Computed values

Crystal; Symmetry; System; Theory; Result; experiment
eta-AuSn4; Ccce, #68; -; GGA-PBEsol; formation enthalpy -0.13 eV atom⁻¹; AuSn4 (η, Aea2): formation enthalpy = -38.7 kJ/mol (273 K)
TiGeO4; P2_1, #4; (2,2) superlattice; PET-OMat-S (machine-learned potential); volume per atom 19.6 A^3/atom; -
Ta3Te; Pm-3n, #223; -; HSE; volume per atom 18.2 A^3/atom; -
Rb2ZrI3Br3; R3m, #160; (1,1) superlattice; GGA-PBEsol; volume per atom 38.0 A^3/atom; -
tin(IV) sulfide (SnS2); I-42d, #122; -; MACE-MPA-0 (machine-learned potential); volume per atom 29.7 A^3/atom; -
VSnO4; Cmmm; 1 + 1 superlattice; PBEsol+DMFT; "maximum long-time d-shell magnetic moment in the paramagnetic phase 1.008 μ_B; maximum equal-time d-shell moment 1.538 μ_B"; -
ordered Mg0.5Zn0.5CN2; R-3m, #166; (1,1) superlattice; r²SCAN; me* 0.84 m_0; -
Ti4Ag; I4/mmm; -; MACE-MPA-0 (machine-learned potential); "GH 34.24 GPa; polycrystalline Young's modulus (Hill) 93.95 GPa; single-crystal elastic constant C11 203.1 GPa; single-crystal elastic constant C12 58.52 GPa; single-crystal elastic constant C13 107.7 GPa; single-crystal elastic constant C33 148.0 GPa"; -
CuAsSe; Pnma, #62; -; GGA-PBEsol; formation enthalpy -0.11 eV atom⁻¹; -
CuBS2; I-42d; -; GGA-PBEsol; median optical excitation energy 5.285 eV; -
In2H2SeS; P1; 1 + 1 superlattice; r2SCAN+D3(BJ); harmonic mean of the directional hole effective masses 2.194 m_0; -
YbPdPtPb; P4/mmm, #123; (3,3) superlattice; r²SCAN; average nearest-neighbor distance around Pb (CN = 12) 3.177 angstrom; -
NbAsP; Cm, #8; -; r²SCAN; average nearest-neighbor distance around Nb (CN = 11) 2.817 angstrom; -
HfZrTiAlN; Amm2, #38; (1,1) superlattice; optB86b-vdW; density of states within about 0.4 eV of the Fermi energy 0.581 states/eV per atom; -
TaRhCoCd; I-4m2, #119; -; MS-B86bl; "reflectance at 589 nm 58.32 %; index of refraction n for 589 nm light 3.893; imaginary part of the refractive index at 589 nm 3.663; index of refraction n for 193 nm light 1.144; imaginary part of the refractive index at 193 nm 2.158"; -
ordered NbCoSi0.5Ge0.5; Pmc2_1, #26; (4,4) superlattice; MACE-MPA-0 (machine-learned potential); "GH 101.4 GPa; polycrystalline Young's modulus (Hill) 265.1 GPa; Poisson's ratio from the Hill-averaged bulk and shear moduli 0.307; polycrystalline longitudinal sound velocity 6.720 km s⁻¹; polycrystalline transverse sound velocity 3.546 km s⁻¹; ΘD (elastic) 491.2 K"; -
ordered Hf0.5Zr0.5SnS4; P2/m, #10; (1,1) superlattice; BEEF-vdW; median optical excitation energy 4.456 eV; -
Ga2S2Te; I41md; -; r2SCAN+rVV10; median optical excitation energy 5.606 eV; -
LaIrAs; I4_1md, #109; -; MS0; formation enthalpy -1.04 eV atom⁻¹; -
YLuCr2O8; Pmma, #51; (2,2) superlattice; GGA-PBEsol; "density of states within about 0.4 eV of the Fermi energy 0.414 states/eV per atom; spin polarization ratio near the Fermi energy 92.69 %; largest single-site spin moment (m_max) 0.911 μ_B"; -
ordered Sr0.5Ca0.5GeO3; P4/mmm, #123; (1,1) superlattice; GGA-PBEsol; volume per atom 10.7 A^3/atom; -
LaTaO4; Cmc21; -; HSE; calculated electronic band gap 4.97 eV; -
Pd3Pt3Cu4; P2/c, #13; (2,2) superlattice; HSE; volume per atom 13.9 A^3/atom; -
silicon monophosphide (SiP); -; two-dimensional crystal, bilayer, one layer rotated by 180°, P at the hollow site; vdW-DF3-opt2; E_vac − E_VBM 5.56 eV; -